DFT results

Calculations on rhombohedral CdB2HfO6 in R-3 (at p = 1.5 GPa) with PBEsol yield a cell length a of 4.894 Å, a unit-cell edge length c of 15.50 Å, a crystallographic density Dx of 6.332 g cm⁻³, an average nearest-neighbor distance of 1.542 Å, a shortest O–neighbor distance in the first coordination shell of 1.379 Å and a longest O bond length in the first coordination shell of 1.379 Å.